First-principles data

[r²SCAN] Pd₁₂Cu₃Al in P4/mmm: L* = 85, a* (CIELAB colour) = 1, b* coordinate in CIELAB colour space = 3, chroma (C*ab) = 3
[r²SCAN] MgHfRhCu in F4̄3m: L* = 66, a* (CIELAB colour) = 5, b* coordinate in CIELAB colour space = -8, chroma (C*ab) = 10
[r²SCAN] Sc5Co4In in P4/mmm: L* = 73, a* (CIELAB colour) = -1, b* coordinate in CIELAB colour space = -4, chroma (C*ab) = 5
[r²SCAN] CeOsSi in P4/nmm: L* = 71, a* (CIELAB colour) = 5, b* coordinate in CIELAB colour space = -2, chroma (C*ab) = 6
[r²SCAN] Nb14WAu in Cmmm: L* = 83, a* (CIELAB colour) = 1, b* coordinate in CIELAB colour space = 5, chroma (C*ab) = 6
[r²SCAN] Cr₂AlB₆ in P6/mmm: L* = 77, a* (CIELAB colour) = -3, b* coordinate in CIELAB colour space = 4, chroma (C*ab) = 5
[r²SCAN] YAu₂ in I4/mmm: L* = 78, a* (CIELAB colour) = -1, b* coordinate in CIELAB colour space = 11, chroma (C*ab) = 11
[r²SCAN] Zr₃Pd₄P₄ in Immm: L* = 75, a* (CIELAB colour) = 2, b* coordinate in CIELAB colour space = -1, chroma (C*ab) = 2
[r2SCAN+U] BaYMn2O5 in P4/nmm: L* = 41, a* (CIELAB colour) = -2, b* coordinate in CIELAB colour space = -3, chroma (C*ab) = 3
[r²SCAN] LaRhPtAl₂ in P4/nmm: L* = 78, a* (CIELAB colour) = 0.00, b* coordinate in CIELAB colour space = 3, chroma (C*ab) = 3
[r²SCAN] RhPdZnGa in P4mm: L* = 75, a* (CIELAB colour) = -1, b* coordinate in CIELAB colour space = 5, chroma (C*ab) = 5
[r²SCAN] Y2ZnGa in P4/mmm: L* = 79, a* (CIELAB colour) = 3, b* coordinate in CIELAB colour space = 0.00, chroma (C*ab) = 3
[r²SCAN] dihafnium nitride (Hf₂N) in Pnnm: L* = 70, a* (CIELAB colour) = 6, b* coordinate in CIELAB colour space = 3, chroma (C*ab) = 7
[r²SCAN] La3Ag9Ga2 in Immm: L* = 84, a* (CIELAB colour) = -1, b* coordinate in CIELAB colour space = 6, chroma (C*ab) = 6
[r2SCAN+rVV10] Hg₂In₂ClF in Pmc2₁: L* = 75, a* (CIELAB colour) = 1, b* coordinate in CIELAB colour space = -1, chroma (C*ab) = 1
[r2SCAN+rVV10] 3R-niobium diselenide in R3m: L* = 65, a* (CIELAB colour) = -2, b* coordinate in CIELAB colour space = -6, chroma (C*ab) = 6
[r2SCAN+rVV10] La₃AlC₃ in Pmma: L* = 70, a* (CIELAB colour) = 3, b* coordinate in CIELAB colour space = 8, chroma (C*ab) = 8
[r²SCAN] Sc₄NiGa in P2₁/m: L* = 75, a* (CIELAB colour) = 4, b* coordinate in CIELAB colour space = 3, chroma (C*ab) = 5
[r²SCAN] Ca₅Rh₁₉P₁₂ in P6̄2m: L* = 77, a* (CIELAB colour) = 1, b* coordinate in CIELAB colour space = 3, chroma (C*ab) = 3
[r²SCAN] ZnIn₈Sn₂ in C2/m: L* = 95, a* (CIELAB colour) = 0.00, b* coordinate in CIELAB colour space = -1, chroma (C*ab) = 1
[r²SCAN] TiVMoRh in F4̄3m: L* = 85, a* (CIELAB colour) = 1, b* coordinate in CIELAB colour space = 0.00, chroma (C*ab) = 1
[r²SCAN] La₄IrGa₃ in Pmm2: L* = 78, a* (CIELAB colour) = 1, b* coordinate in CIELAB colour space = 2, chroma (C*ab) = 2
[r²SCAN] LaPtZn₂Ga in Imm2: L* = 80, a* (CIELAB colour) = 0.00, b* coordinate in CIELAB colour space = 7, chroma (C*ab) = 7
[r²SCAN] CaY2Cu3 in P4/mmm: L* = 70, a* (CIELAB colour) = 2, b* coordinate in CIELAB colour space = 13, chroma (C*ab) = 13
[r²SCAN] MgCrIr₂ in P4/mmm: L* = 82, a* (CIELAB colour) = -1, b* coordinate in CIELAB colour space = 4, chroma (C*ab) = 4
[r²SCAN] Mg₂Ir₁₂Si₇ in P6̄: L* = 76, a* (CIELAB colour) = 1, b* coordinate in CIELAB colour space = 1, chroma (C*ab) = 2
[r²SCAN] SrIn₄Ga in Cmcm: L* = 89, a* (CIELAB colour) = 0.00, b* coordinate in CIELAB colour space = -1, chroma (C*ab) = 1
[r²SCAN] Sc₂Pd₉Pt in P4/mmm: L* = 78, a* (CIELAB colour) = -3, b* coordinate in CIELAB colour space = -5, chroma (C*ab) = 6
[r²SCAN] Ba₂Pt₂Zn in Immm: L* = 71, a* (CIELAB colour) = -2, b* coordinate in CIELAB colour space = 1, chroma (C*ab) = 2
[r²SCAN] Sc₄Au₃Al in R3̄m: L* = 73, a* (CIELAB colour) = 1, b* coordinate in CIELAB colour space = 2, chroma (C*ab) = 2
[r²SCAN] HoB6 in Pm-3m: L* = 43, a* (CIELAB colour) = 4, b* coordinate in CIELAB colour space = -24, chroma (C*ab) = 24
[r²SCAN] DyHg in Pm-3m: L* = 75, a* (CIELAB colour) = 1, b* coordinate in CIELAB colour space = -3, chroma (C*ab) = 3